- (101) surface of α-cristobalite SiO2 with 4.9 Q³ silanols/nm², band of the O-H stretch of weakly hydrogen-bonded OH bonded to Si (the higher in wavenumber of 2 such; 2 modes per cell) at the reacting site before the step O-H* + Mo(NtBu)2(NMe2)2 → O-Mo(NtBu)2(NMe2)* + HNMe2, computational cell 1.6 nm² in area: PBEsol (remark: not checked against measurements; rough, from few k-points) absolute IR intensity A per cell (E ∥ surface, both directions summed) 790 km/mol